Computed values

crystal & space group & case & method & remark & result \\
\hline
bare RuAl(110) & - & C atom (in C2H5Ga; bonded to 3 H and C) of reacted GaEt3 (split into C2H5Ga (on Al and Ru) and 2 × C2H5 (on Ru)), coverage 1.00 per nm² & r2SCAN on r2SCAN+rVV10 geometries & other products may be lower; the hole is probably overscreened in this small cell; a charge-transfer final state, so the main line may lie higher & Bader charge of C (with the core hole, counting its charge) -1.10 e; adsorbate's gain of Bader electrons with the core hole (which overstates the charge transfer) 0.78 \\
reaction ScCp2Cl* + Al* → ScCp2* + AlCl* on Al/Sc-terminated Al3Sc(111) & - & - & r2SCAN+rVV10//rev-vdW-DF2 & this method puts whole depositions too far uphill & reaction energy (each species adsorbed separately) 0.02 eV \\
α-cristobalite SiO2(101) with 4.9 single silanols per nm² & - & ordered monolayer of the silanetriol C12H28O3Si (O-H* + R-Si(OH)3 → O-Si(OH)2R* + H2O, R = dodecyl) & BEEF-vdW on rev-vdW-DF2 geometries & this kind of calculation missed its lab check; the silanes aren't cross-linked & packing density with the lowest energy per molecule (out of 2.45 and 4.9) 2.45 molecules/nm² \\
aqueous conversion of [Cu(NCS)(H2O)3] (distorted tetrahedral, singlet, ligand bound by 1 N) to [Cu(NCS)(H2O)2] (T-shaped, singlet, ligand bound by 1 N) & - & balanced by liquid water; ligand, in any protonation state: thiocyanate & ωB97M-V/SMD//B3LYP-D4 with no outer waters & not checked against measurements & standard Gibbs energy change at 25 °C -10.2 kJ/mol \\
gaseous InFI2 & - & name: fluorodiiodoindium & binary-encounter-Bethe (BEB) theory on Hartree-Fock orbitals with an ωB97M-V threshold & not checked against measurements & total electron-impact ionization cross section at 12 eV 0.909 Å²; total electron-impact ionization cross section at 15 eV 3.28 Å²; total electron-impact ionization cross section at 20 eV 6.66 Å²; total electron-impact ionization cross section at 30 eV 10.6 Å²; total electron-impact ionization cross section at 50 eV 13.4 Å²; total electron-impact ionization cross section at 70 eV 13.8 Å² \\
amorphous ternary oxide containing indium and zinc in a mole ratio of 1 to 3 & - & Zn atom (bonded to 4 O; 2.38 Å from the defect) at interstitial H (charge +1; as a hydroxyl; nearest metals Zn at 2.4 Å, Zn at 2.5 Å, Zn at 2.6 Å, In at 2.7 Å and Zn at 2.8 Å) & r2SCAN & not checked against measurements; a learned potential made the glass; includes a lasting rearrangement of the glass; without the cell's charged background, about 0.2 eV higher per unit of positive charge; with the core hole its sign may differ & initial-state Zn 1s binding-energy shift (relative to its element's mean in the defect-free film) 0.37 eV; initial-state Zn 1s binding-energy shift (relative to the same atom without the defect) 0.17 eV \\
hydroxylated monoclinic HfO2(-111), with 2.3 terminal OH and 2.3 bridging OH per nm² & - & surface Hf atom (bonded to 6 O, and to N of the adsorbate; 1.9 Å below the adsorbate-free surface's top heavy atom) beside intact adsorbed NF3, coverage 0.76 per nm² & HSE06 ΔSCF on r2SCAN+rVV10 geometries & its lab check passed, but had no case like this; at best metastable, as a reacted form is lower; less sure for a transition metal in a compound & core-level Hf 4f7/2 binding-energy shift (relative to the substrate's own line) 0.21 eV \\
amorphous oxide with a metal composition of In:Ga:Zn = 1:1:2 & - & O atom (bonded to 3 In and 1 Zn; 2.79 Å from the defect) at an O vacancy holding two H (charge +2; as one H on metal and a hydroxyl; the missing O was bonded to 3 In and 1 Zn; nearest metals Zn at 1.9 Å, In at 2.0 Å, In at 2.3 Å, In at 2.9 Å and Zn at 3.7 Å) & r2SCAN & not checked against measurements; a learned potential made the glass; without the cell's charged background, about 0.2 eV higher per unit of positive charge; with the core hole its sign may differ & initial-state O 1s binding-energy shift (relative to its element's mean in the defect-free film) 0.13 eV; initial-state O 1s binding-energy shift (relative to the same atom without the defect) 0.34 eV \\
Si(100)-(2×1), with one H on each dimer atom & - & gain peak (mostly the antisymmetric deformation of CH3 bonded to C) in the infrared difference spectrum (after less before, reacting groups only, field normal to the surface, 20 cm-1 line width) of the step Si-H* + Hf(NEtMe)4 → Si-NEtMe* + HfH(NEtMe)3, 1.2 nm² cell & r2SCAN+rVV10 & the product may have lower forms & harmonic wavenumber 1475 cm-1 \\
non-crystalline InGaZnO₄ formed by cooling at 3 kelvin per picosecond & - & O atom (bonded to 2 In, 1 Ga and 1 Zn; to 2 In and 1 Ga without the defect; 3.35 Å from the defect) at interstitial H (charge +1; as a hydroxyl; nearest metals Zn at 2.4 Å, Zn at 2.5 Å, In at 2.7 Å, Ga at 2.7 Å and Zn at 2.8 Å) & r2SCAN & such values missed their lab check; a learned potential made the glass; includes a lasting rearrangement of the glass & quadrupole coupling C_Q of ¹⁷O -2.74 MHz; field-gradient asymmetry η 0.54 \\
Al_Ti substitutional defect at the 180° DW on (100) in tetragonal BaTiO₃ & - & a and b constrained to SrTiO₃ substrate values, total defect charge q = -1, defect at x, y, z = (0.5, 0.5, 0.5) in the non-polar parent phase cell, one per 65 Å² of wall area, no bowing or kinks during wall motion & r2SCAN on r2SCAN+rVV10 geometries & not checked against measurements & barrier for the same area of wall without the defect 0.312 eV \\
Si-terminated C49-TiSi₂(021) (unit cell with a < c < b) with an adsorbed layer of C₆H₆ & - & A = 1.9 nm² & RPBE//rev-vdW-DF2 & not checked against measurements; the surface itself rearranges; at best metastable in rev-vdW-DF2; a forced packing, past saturation & mean adsorption energy per adsorbate (negative if bound) (3.2 per nm²) 0.76 eV \\
hydroxylated MgO(111), with 13.1 bridging OH per nm² & - & surface Mg atom (bonded to 6 O; 1.1 Å below the surface's top heavy atom; one of 12 alike) & r2SCAN ΔSCF on r2SCAN+rVV10 geometries & its calibration, in a metal, may not carry over & core-level Mg 2p3/2 binding energy (from the vacuum level, calibrated to one measured line) 51.65 eV \\
amorphous Zr2Al2O7 & - & reaction Zr-O + HF → Zr-F + H-O of one molecule with one Zr-O bond, at one 2.38 Å bond picked as typical, with the attacked Zr bonded to 7 O, and the leaving O to 1 Al and 3 Zr at angles of 87°, 90° and 129° to the bond & rev-vdW-DF2 on r2SCAN+rVV10 geometries & the same calculation in r2SCAN+rVV10 missed its lab check on reaction energies; a learned potential made the glass; other bonds change too; the search is unsure in glasses with a metal; the molecule splits at another bond first & reaction energy (from the free gas and the empty glass, negative if favourable) 0.17 eV \\
organosilicate glass (SiCOH) with two methyl groups to three Si (modelled as Si27C18O45H54) & - & one N2 molecule, at one cell's lowest site, centred 2.72 Å from the nearest atom of the undisturbed glass, closest contact N to H 2.64 Å & r2SCAN+rVV10 & not checked against measurements; the glass is a bond-switching model & solution energy (from the free gas, negative if bound) -0.24 eV; zero-point correction to the solution energy 0.03 eV \\
molybdenum silicide MoSi₂ & I4/mmm & freestanding 1.17-nm-thick (001)-oriented thin film, conduction along [110] at 300 K, slab of 9 atomic layers cleaved to leave Si 1.29 Å above the underlying Mo plane on each face, ordered array of 9.7 Cl adatoms per nm² on the upper face & r2SCAN & not checked against measurements; the adsorbed atoms are so close that they probably repel and overlap & ballistic conductance per width (Fermi level shifted by -0.2 eV) 5.82 G₀/nm; ballistic conductance per width (Fermi level shifted by -0.1 eV) 5.45 G₀/nm; ballistic conductance per width (Fermi level shifted by +0.1 eV) 5.39 G₀/nm; ballistic conductance per width (Fermi level shifted by +0.2 eV) 5.53 G₀/nm \\